DFT results

- SmFe2C2 in I4/mmm: PBEsol+SOC net magnetic moment 1.0 μB per atom
- SiP$_2$O$_6$F$_2$ in P-3: HLE16 mean electron effective mass 0.89 electron masses
- Sr$_2$PtCoSi$_2$ in P-4m2, +0.8% biaxial strain in the (001) plane: OFR2 density of states within about 0.2 eV of the Fermi level 0.544 states/eV per atom, energy relative to the unstrained cell 1.223 meV/atom, mean in-plane stress, positive in tension 0.779 GPa
- CoHgF$_2$ in R-3m, spins up-up-down-down: vdW-DF2 density of states within about 0.4 eV of the Fermi level 0.758 states/eV per atom, largest spin moment on one atom 2.447 μB, energy relative to the parallel start 94.42 meV per Co atom
- Ag$_2$SnSe$_3$ in Cmc2$_1$, -3% biaxial strain in the (001) plane: r2SCAN meta-GGA energy relative to the unstrained cell 10.12 meV/atom, mean in-plane stress, positive in tension -1.877 GPa
- Fe$_7$Co$_2$Al$_3$ in C2/m: v2-sregTM net magnetic moment 1.4 μB per atom
- Ti$_2$P$_2$O$_9$ in P2$_1$/c, +0.8% uniaxial strain along [010]: HSE06 hybrid DFT lattice constant a 5.167 Å, lattice constant b 11.23 Å, lattice constant c 14.47 Å, density 2.471 g/cm³, mean distance to the nearest neighbour 1.583 Å, shortest distance from Ti to its first shell of neighbours 1.703 Å
- Sc$_3$BiTe$_2$ in Immm: PET-OMAD-S (machine-learned potential) (remark: without LO-TO splitting) highest zone-center phonon frequency 224 cm⁻¹
- rock-salt LuBi in Fm-3m: HSE06 hybrid DFT (remark: doubtful: it includes the strain energy of another functional's geometry) formation energy -0.9 eV per atom
- C$_2$N$_2$O$_6$S$_2$ in C2/c, at 3 GPa: DFT-LDA (remark: doubtful) hole mass (harmonic mean over directions) 5.557 m_e
- Sc$_2$AgCu$_2$ in I4/mmm: HISS volume 17 Å³ per atom
- SnCu$_3$O$_4$ in Fmm2: DFT (PBEsol) volume 13 Å³ per atom